Simulation summary

compound  system  method  remark  ground-state Bader charge of C [e]  net Bader charge of the core-ionized carbon atom, core-hole charge included [e]  ΔN_Bader of the adsorbate (core-hole state minus ground state, overestimates charge transfer)  initial-state C 1s CLS range over like atoms (max − min) [eV]
α-cristobalite SiO2(101) with 2.4 OSiMe3 and 2.4 OH per nm²  C atom (in a molecule with no bond to the surface; bonded to H, N and C; one of 2 alike) of intact adsorbed pyridine, coverage 0.61 per nm²  r2SCAN on r2SCAN+rVV10 geometries  one of several forms of this termination  0.60  -0.70  0.09  0.18